Simulation summary

gaseous CoCp(CO)2 (name: dicarbonyl(cyclopentadienyl)cobalt) was studied in B2GP-PLYP-D3(BJ)//ωB97X-D3(BJ) (remark: this method's mean absolute error is over its lab check's limit; the double hybrid and the other functionals disagree), where its adiabatic ionization energy equals 8.16 eV.
Within PBEsol ΔSCF on r²SCAN+rVV10 geometries, an O atom (bonded to N) of intact adsorbed N2O on clean amorphous InGaZnO4 surface (coverage 0.86 per nm²) (remark: its lab check passed, but had no case like this; one small patch, and a learned potential made the glass; less sure, as electrons probably drifted into a level that the hole pulls down) is found to have a core-level O 1s binding energy (from the vacuum level of the adsorbate-free surface, calibrated to one measured line) of 541.41 eV and a core-level O 1s binding-energy shift (relative to the substrate's own line) of 5.33 eV.
Within r2SCAN meta-GGA, the (111) surface of C (Fd-3m) (18.5 Å slab, cut between atomic planes 1.54 Å apart, reconstructed in a cell of 2.52 × 4.36 Å, for the C atom 0.70 Å below the outermost atom) is found to have a Bader charge of 0.03 e, a shortest C-C distance of 1.542 Å and an atomic magnetic moment of 0.01 μB.
The 28 In atoms in a-In–Ga–Zn–O with cation ratio In:Ga:Zn = 2:1:2 (defect-free, quenched sample 4) was studied in r2SCAN meta-GGA (remark: not checked against measurements; a learned potential made the glass), where its standard deviation over atoms of the initial-state In 1s shift equals 0.20 eV, its lowest initial-state In 1s binding-energy shift (relative to their mean) equals -0.39 eV and its highest initial-state In 1s binding-energy shift (relative to their mean) equals 0.50 eV.
Within r²SCAN+rVV10, a short-circuited W(111)/Hf0.5Zr0.5O2(001)/W(111) capacitor with a polar Pca2_1 film (8 cation planes thick, ordered alloy, bcc W strained to fit the film, abrupt single-domain model, polarization counted from cubic fluorite, planes counted from the interface that the polarization points away from) (remark: not checked against measurements; the electrode is strained by up to 6.7%) is found to have an out-of-plane polar cation-anion offset in cation plane 2 of 0.31 Å, an out-of-plane polar cation-anion offset in cation plane 3 of 0.32 Å, an out-of-plane polar cation-anion offset in cation plane 4 of 0.33 Å, an out-of-plane polar cation-anion offset in cation plane 5 of 0.33 Å, an out-of-plane polar cation-anion offset in cation plane 6 of 0.34 Å and an out-of-plane polar cation-anion offset in cation plane 7 of 0.35 Å.
wurtzite GaN with B on 8.33% of the cation sites ((0001) film at -3% biaxial strain, one quasi-random Ga44B4N48 cell, single domain) was studied in r2SCAN meta-GGA (remark: not checked against measurements; functionals disagree widely), where its piezoelectric constant e33 equals -0.08 C/m².
An Al atom (bonded to 4 O at 1.74 to 1.77 Å; 4.4 Å into the amorphous Al2O3 from the electrode's outer plane) in a stack of amorphous Al2O3 MIM capacitor with Ru(0001) electrodes was studied in r2SCAN meta-GGA (remark: one small model of the interface; the stack has a lower, rebuilt form), where its Bader charge of Al (ground state) equals 2.58 e and its gain of electrons on the atom with a core hole (in the bands within about 1 eV of the Fermi level) equals 0.00.
Within rev-vdW-DF2//r²SCAN+rVV10, the reaction O-H* + O-Hf(NMe2)3* → (O)2Hf(NMe2)2* + HNMe2 (later ligand exchange; following O-H* + Hf(NMe2)4 → O-Hf(NMe2)3* + HNMe2; the grafted Hf is bonded to one O and one OH of the surface) on amorphous Ta2O5 with 4.7×10¹⁴ OH/cm² (1.27 nm² cell) (remark: not checked against measurements; one patch of a glass that a learned potential made) is found to have a desorption energy of the gaseous product of 1.62 eV.
the gas-phase dissociation InMe2(OMe) → InMe2 + OCH3 was studied in B2GP-PLYP-D3(BJ)//ωB97X-D3(BJ) (remark: not checked against measurements), where its bond dissociation energy at 0 K equals 3.40 eV.
Within vdW-DF2, AlMe2Cl adsorbed on bare WC(0001), ending in W (coverage 1.14 per nm², intact) (remark: at best metastable, as a reacted form is lower in r2SCAN+rVV10) is found to have a shortest bond from adsorbate Cl to surface W of 2.67 Å.
Within B2GP-PLYP-D3(BJ)//ωB97X-D3(BJ), the gas-phase dissociative electron attachment e⁻ + SiI → Si⁻ + I (remark: not checked against measurements) is found to have a thermochemical threshold energy at 0 K of 1.77 eV.
Within r²SCAN + SOC, LuPtP (P-6m2) (r2SCAN structure) (remark: the lattice has imaginary phonons at 295 K in one or more functionals) is found to have a ballistic conductance per area (across the (0001) plane) of 0.451 ×10¹⁵ S/m², a ballistic conductance per area (across the (10-10) plane) of 0.427 ×10¹⁵ S/m², a ballistic conductance per area (across the (11-20) plane) of 0.427 ×10¹⁵ S/m² and a ballistic conductance per area (across the (10-11) plane) of 0.490 ×10¹⁵ S/m².
Within HSE06-D3(BJ)//r²SCAN+rVV10, the reaction [C2H3O2]* + MoOF4 → F* + [C2H3O2]MoOF3* at a full inhibitor layer of acetic acid (bound by AcOH + OH* → C2H3O2* + H2O; 5.4 per nm²), less one molecule per cell, on amorphous Al2O3 with 7.2 OH per 100 Å² of surface (1.11 nm² cell) (remark: not checked against measurements; an unconfirmed saddle; one patch of a glass that a learned potential made; the reference layer relaxed to a lower form; the slab has a lower form) is found to have a transition-state energy (relative to the separated reactants) of -0.19 eV and an activation barrier (from the adsorbed state) of 0.85 eV.
Within ωB97M-V//ωB97X-D3(BJ), gaseous PdOBr (name: bromooxopalladium) (remark: not checked against measurements; spin-contaminated) is found to have a vertical ionization energy of 9.95 eV.
Within B2GP-PLYP-D3(BJ)//ωB97X-D3(BJ), dissociative ionization of gaseous SnF4(OH2) into SnF3(OH2) + F⁺ + 2 e⁻ by electron impact (remark: not checked against measurements) is found to have a thermochemical threshold energy at 0 K of 22.05 eV.
the cleavage of the Si–O bond in Si(OH)3-OH by aqueous H2F3⁻ (3 further explicit waters, etchant at 1 mol/L, associative path) was studied in ωB97M-V/C-PCM//B3LYP-D4 (remark: this method missed its lab check), where its Gibbs energy barrier at 25 °C (largest rise from the reactants or any minimum reached first) equals 51.9 kJ/mol and its log10 of the Eyring rate per bond in s⁻¹ (25 °C, 1 mol/L of etchant) equals 3.7.
the reaction of adsorbed NH3 with adsorbed O to form adsorbed NH2 and adsorbed OH on the Si-terminated (10-12) facet of TaSi2 was studied in rev-vdW-DF2 (remark: the barrier may be too low, as DFT didn't follow the whole path), where its N-H distance in the transition state (breaking bond) equals 1.36 Å, its H-O distance in the transition state (forming bond) equals 1.18 Å, its magnitude of the transition state's imaginary frequency (rigid slab) equals 771 cm-1, its net Bader charge on the adsorbate in the transition state equals -1.51 e and its zero-point correction to the forward barrier equals -0.13 eV.
the aqueous cleavage of the Si-H bond of SiH(SiH3)2-H (a cluster model of silicon) by F⁻ (1 further explicit water, etchant at 1 mol/L, associative path) was studied in DLPNO-CCSD(T)/CBS//B3LYP-D4 plus ωB97M-V/SMD solvation (remark: this method missed its lab check; the change with temperature is unreliable; with so few waters the separated reactants lie too high, so the etchant seems too reactive), where its log10 of the Eyring rate per bond in s⁻¹ (80 °C, 1 mol/L of etchant) equals 0.4.
the isolated neutral S–Ba diatomic system (lowest electronic state found, relative to the separate atoms) was studied in scalar-relativistic PBE0 (remark: not checked against measurements), where its interaction energy (0.25 Å apart) equals 9221.6 eV, its interaction energy (0.3 Å apart) equals 6111.0 eV, its interaction energy (0.35 Å apart) equals 4114.9 eV, its interaction energy (0.4 Å apart) equals 2882.6 eV, its interaction energy (0.45 Å apart) equals 2095.5 eV and its interaction energy (0.5 Å apart) equals 1570.8 eV.
Within RPBE, Co grown pseudomorphically on Pd(100) (remark: the same calculation in r2SCAN+rVV10 missed its lab check on wetting; the program warned about an electronic state; the slab's magnetism may be an artefact) is found to have an energy per atom to add monolayer 1 from the unstrained bulk metal (negative if it wets) of 0.51 eV, a change in surface energy from the first monolayer, against the bulk metal of 1.03 J/m² and a binding energy per atom of the first monolayer against free atoms (positive if bound) of 3.84 eV.
Within HSE06 hybrid DFT, substitutional Cr on the Hf site (Cr_Hf) in baddeleyite-type hafnium oxide (charge +2, spin 1, about C1 symmetry, nucleus: Cr with 6 O at 1.65 to 2.18 Å, part of the defect and with the most spin) (remark: a lower, rearranged state exists) is found to have a net spin on the atom (in its Voronoi cell) of 1.173 electrons, a net s spin on the atom (in its PAW sphere) of 0.008 electrons, a net p spin on the atom (in its PAW sphere) of 0.013 electrons and a net d spin on the atom (in its PAW sphere) of 1.158 electrons.
the CHCHCHCHCHO* + O* → CHCHCHCCHO* + OH* step on the (111) surface of Ir was studied in harmonic transition-state theory on RPBE//rev-vdW-DF2, where its log10 of the forward rate constant in s⁻¹ (200 °C, per site at unit coverages) equals 2.5, its log10 of the forward rate constant in s⁻¹ (300 °C, per site at unit coverages) equals 4.5, its log10 of the forward rate constant in s⁻¹ (400 °C, per site at unit coverages) equals 5.9 and its log10 of the backward rate constant in s⁻¹ (300 °C, per site at unit coverages) equals 3.0.
Within r²SCAN+rVV10, a suspended 6-cation-layer-thick TiO2 membrane cut parallel to the (112) plane of anatase (I41/amd) (with 1 × (3 O replaced by 2 N) on each face per 29 Å² cell) (remark: not checked against measurements) is found to have an effective coordination number in cation layer 1 (counted from the surface, mean of both faces) of 3.9, an effective coordination number in cation layer 2 (counted from the surface, mean of both faces) of 5.7 and an effective coordination number in cation layer 3 (counted from the surface, mean of both faces) of 5.9.
The reaction SnH4(g) → SnH3* + H* (dissociative adsorption) at the two atoms of one dimer (bare Si and bare Si) on otherwise Cl-passivated Si(001)-(2 × 1) surface (2.36 nm² cell) was studied in HSE06-D3(BJ)//r²SCAN+rVV10 (remark: r2SCAN+rVV10 missed its lab check on barriers), where its activation barrier (from the adsorbed state) equals 0.01 eV, its transition-state energy (relative to the separated reactants) equals -1.05 eV and its reverse barrier equals 1.81 eV.
F trapped at a vacancy of Ti in TiSi (Pnma) (F next to 3 Ti and 3 Si, including the vacancy's formation, F taken from HF with release of H2, removed Ti referred to the pure element) was studied in r²SCAN+rVV10 on rescaled r²SCAN geometries (remark: not checked against measurements), where its solution energy (without zero-point energy) equals 4.24 eV and its solution energy (with zero-point energy from r2SCAN) equals 4.17 eV.
SiClCH3 adsorbed on Si-terminated Mo3Si(110) was studied in rev-vdW-DF2 (remark: this method missed its lab check), where its formation energy (against CH4(g), SiH4(g), HCl(g) and H2(g)) equals -1.60 eV.
Within CCSD(T)//ωB97X-D3(BJ), the gas-phase dissociative electron attachment e⁻ + Sc(vinyl)Cl2 → ScCl2⁻ + C2H3 (remark: not checked against measurements; spin-contaminated) is found to have a thermochemical threshold energy at 0 K of 2.13 eV.
Within r²SCAN+rVV10, tricarbonyl(1,3-cyclohexadiene)ruthenium adsorbed on α-cristobalite SiO2(101) with 4.9 single silanols per nm² (coverage 0.61 per nm², intact) (remark: this method missed its lab check) is found to have an adsorption energy (negative if bound) of -0.68 eV.
Within r²SCAN + SOC + Boltzmann transport with a constant mean free path, LuCu2Si2 (I4/mmm, no. 139) (r2SCAN structure) (remark: the same calculation in r2SCAN missed its lab check) is found to have an apparent carrier density from the size of the mean Hall coefficient at 295 K of 2.77 ×10²² cm⁻³ and a Hall mobility at 295 K per nm of mean free path of 1.24 cm²/(V s).
gaseous AlMe2(OAc)⁺ (doublet, cation of: (acetato)dimethylaluminium) was studied in ωB97X-D3(BJ), where its O-Al-O angle equals 72 degrees.
w-Ga0.75Sc0.25N:Al with Al at 8.33% of cation sites (stress-free, one quasi-random Ga32Sc12Al4N48 cell, lowest unconstrained path found for polarization reversal in 48 formula units) was studied in DFT (PBEsol) (remark: not checked against measurements), where its switching barrier equals 85.7 meV per formula unit.
the gas-phase reaction AsH2(hmds) → AsH2 + hmds (hmds: bis(trimethylsilyl)amido) was studied in a collision-limit estimate on CCSD(T)//PBE0-D3(BJ) (remark: not checked against measurements), where its log10 of an upper bound on the high-pressure rate constant in s⁻¹ (200 °C) equals -12.2, its log10 of an upper bound on the high-pressure rate constant in s⁻¹ (300 °C) equals -6.7 and its log10 of an upper bound on the high-pressure rate constant in s⁻¹ (400 °C) equals -2.9.